HSE06 gives the Mg–Mg complex (Mg_Al–Mg_Al) in corundum (Al2O3) (most stable geometry for each charge state) (remark: the spin is unsure; the supercell may bias an open shell's anisotropy; not checked against measurements) a CTL (+1/0) referenced to the valence band edge, cell volume changed hydrostatically by -1.5% of 0.153 eV, a CTL (+1/0) referenced to the valence band edge, cell volume changed hydrostatically by +1.5% of 0.218 eV, a (+1/0) charge transition level above the VBM at -1% strain under uniaxial stress along [100], most favorable defect orientation of 0.149 eV and a (+1/0) charge transition level above the VBM at +1% strain under uniaxial stress along [100], most favorable defect orientation of 0.188 eV.